{"formula": "Zr–N bond breaking by acid (H3O⁺) hydrolysis at an oxidized zirconium nitride surface in water (cluster model: ZrF3-NHZr(OH)3)", "case": "hydrolysis reaction, 3 additional explicit waters, etchant concentration 1 mol/L", "xc": "ωB97M-V/SMD//B3LYP-D4", "remark": "this method missed its lab check; includes the metal's uptake of water; the metal may hold too few waters; forms with a further bridge, which can be much lower, were left out", "electronic energy of the transition state relative to the separated reactants (Zr-N breaks and H transfer) [kJ/mol]": -204.0}
{"formula": "3R-molybdenum disulfide", "case": "point defect Br_S, at the 3a Wyckoff position with 3 Mo nearest neighbours, average distance 2.40 Å", "xc": "DFT-HSE06", "remark": "this method missed its lab check", "donor level (+1/0) above E_v [eV]": 0.87, "donor level (+1/0) below E_c [eV]": 0.43}
{"formula": "adsorbate-free Mo(110)", "case": "C atom (in CH3Al; bonded to 3 H and Al) of reacted AlMeCl2 (split into CH3Al (on Mo) and 2 × Cl (on Mo)), θ = 0.89 nm⁻²", "xc": "r2SCAN+rVV10", "remark": "other products may be lower", "C–H bond length [Å]": 1.09, "C–Al bond length [Å]": 1.95, "Δz above the uppermost heavy atom of the adsorbate-free surface [Å]": 4.0}
{"formula": "α-cristobalite SiO2(101) slab bearing 4.9 single silanols (≡Si-OH) per square nanometer of surface", "case": "band of the rock of CH3 bonded to C (mixed with the rock of CH3 bonded to N; the highest in wavenumber of 3 such; 4 modes per cell) at the reacting site after the step O-H* + Hf(NEtMe)4 → O-Hf(NEtMe)3* + HNEtMe, supercell cross-section 1.6 nm²", "xc": "r2SCAN+rVV10", "remark": "not checked against measurements; the product may have lower forms", "infrared intensity I_⊥ (per cell, field perpendicular to the surface plane) [km/mol]": 69}